YPt4Ga6 (P-6m2) by r2SCAN → electrons per atom (filled shells, Y 4d) 1.9, band centre from the Fermi level (filled shells, Y 4d) -2.92 eV, electrons per atom (filled shells, Pt 5d) 8.9, band centre from the Fermi level (filled shells, Pt 5d) -3.98 eV, electrons per atom (filled shells, Ga 4s) 1.1, band centre from the Fermi level (filled shells, Ga 4s) -6.92 eV
tin bismuth phosphide SnBiP (C2/m) by r2SCAN+rVV10 → electrons per atom (filled shells, Sn 5s) 1.6, band centre from the Fermi level (filled shells, Sn 5s) -6.77 eV, electrons per atom (filled shells, Sn 5p) 2.3, band centre from the Fermi level (filled shells, Sn 5p) -3.43 eV, electrons per atom (filled shells, Bi 6s) 1.9, band centre from the Fermi level (filled shells, Bi 6s) -10.87 eV
palladium tin telluride PdSnTe (Pca2₁) by r2SCAN → electrons per atom (filled shells, Pd 4d) 9.2, band centre from the Fermi level (filled shells, Pd 4d) -3.39 eV, electrons per atom (filled shells, Sn 5s) 1.6, band centre from the Fermi level (filled shells, Sn 5s) -6.91 eV, electrons per atom (filled shells, Sn 5p) 2.3, band centre from the Fermi level (filled shells, Sn 5p) -2.88 eV
barium cadmium antimonide Ba₂Cd₂Sb₃ (C2/m) by r2SCAN+rVV10 → electrons per atom (filled shells, Sb 5p) 4.6, band centre from the valence band top (filled shells, Sb 5p) -2.14 eV
MgNiIr (Imma) by r2SCAN → electrons per atom (filled shells, Ni 3d) 8.9, band centre from the Fermi level (filled shells, Ni 3d) -1.96 eV, electrons per atom (filled shells, Ir 5d) 8.3, band centre from the Fermi level (filled shells, Ir 5d) -3.21 eV
copper zinc osmium oxide Cu₂ZnOsO₆ (C2/c) by r2SCAN+U → electrons per atom (filled shells, O 2p) 4.9, band centre from the valence band top (filled shells, O 2p) -4.13 eV
rubidium iron zirconium sulfide RbFeZrS₃ (Cmcm) by r2SCAN → electrons per atom (filled shells, Rb 4p) 6.0, band centre from the Fermi level (filled shells, Rb 4p) -11.99 eV, electrons per atom (filled shells, Fe 3d) 6.6, band centre from the Fermi level (filled shells, Fe 3d) -2.91 eV, electrons per atom (filled shells, Zr 4d) 2.8, electrons per atom (filled shells, S 3p) 4.8
elpasolite Cl₆Cs₂LaLi (Fm-3m) by r2SCAN+rVV10 → electrons per atom (filled shells, Cs 5p) 6.0, band centre from the valence band top (filled shells, Cs 5p) -5.88 eV, electrons per atom (filled shells, La 5d) 1.6, electrons per atom (filled shells, La 4f) 0.2, band centre from the valence band top (filled shells, La 4f) -0.63 eV, electrons per atom (filled shells, Cl 3p) 5.6
C₅H₉ClI₅N₅O (P-1) by r2SCAN+rVV10 → electrons per atom (filled shells, N 2p) 3.3, band centre from the valence band top (filled shells, N 2p) -6.58 eV, electrons per atom (filled shells, I 5p) 5.1, band centre from the valence band top (filled shells, I 5p) -1.59 eV, electrons per atom (filled shells, Cl 3p) 5.7, band centre from the valence band top (filled shells, Cl 3p) -1.67 eV
intermetallic CaLaPd₂ (P4/mmm) by r2SCAN → electrons per atom (filled shells, La 5d) 2.2, band centre from the Fermi level (filled shells, La 5d) -2.45 eV, electrons per atom (filled shells, La 4f) 0.2, band centre from the Fermi level (filled shells, La 4f) -2.40 eV, electrons per atom (filled shells, Pd 4d) 9.4, band centre from the Fermi level (filled shells, Pd 4d) -3.10 eV
AsCuFr₂S₄ (P-1) by r2SCAN+rVV10 → electrons per atom (filled shells, Cu 3d) 9.7, band centre from the valence band top (filled shells, Cu 3d) -1.44 eV, electrons per atom (filled shells, As 4s) 1.4, band centre from the valence band top (filled shells, As 4s) -13.26 eV, electrons per atom (filled shells, As 4p) 2.7, electrons per atom (filled shells, S 3p) 4.8
sodium ytterbium iridium hydride NaYbIrH₆ (F-43m) by r2SCAN → electrons per atom (filled shells, Yb 5d) 1.5, band centre from the valence band top (filled shells, Yb 5d) -5.64 eV, electrons per atom (filled shells, Yb 4f) 13.9, band centre from the valence band top (filled shells, Yb 4f) -0.03 eV, electrons per atom (filled shells, Ir 5d) 8.0, band centre from the valence band top (filled shells, Ir 5d) -4.89 eV
S₂TeZr (P2₁/m) by r2SCAN+rVV10 → electrons per atom (filled shells, Zr 4d) 2.7, electrons per atom (filled shells, Te 5s) 1.9, band centre from the valence band top (filled shells, Te 5s) -10.95 eV, electrons per atom (filled shells, Te 5p) 4.0, band centre from the valence band top (filled shells, Te 5p) -2.87 eV, electrons per atom (filled shells, S 3p) 4.6
calcium yttrium rhodium boride CaYRh₆B₄ (Pmmm) by r2SCAN → electrons per atom (filled shells, Y 4d) 2.0, band centre from the Fermi level (filled shells, Y 4d) -2.88 eV, electrons per atom (filled shells, Rh 4d) 8.2, band centre from the Fermi level (filled shells, Rh 4d) -3.50 eV, electrons per atom (filled shells, B 2p) 2.4, band centre from the Fermi level (filled shells, B 2p) -4.63 eV
yttrium silver germanide Y₂Ag₂Ge₃ (Cmcm) by r2SCAN → electrons per atom (filled shells, Y 4d) 2.1, band centre from the Fermi level (filled shells, Y 4d) -2.75 eV, electrons per atom (filled shells, Ag 4d) 9.7, band centre from the Fermi level (filled shells, Ag 4d) -5.81 eV, electrons per atom (filled shells, Ge 4s) 1.4, band centre from the Fermi level (filled shells, Ge 4s) -9.40 eV
intermetallic Y₃Ag₅ (P-62m) by r2SCAN → electrons per atom (filled shells, Y 4d) 2.1, band centre from the Fermi level (filled shells, Y 4d) -2.12 eV, electrons per atom (filled shells, Ag 4d) 9.8, band centre from the Fermi level (filled shells, Ag 4d) -5.28 eV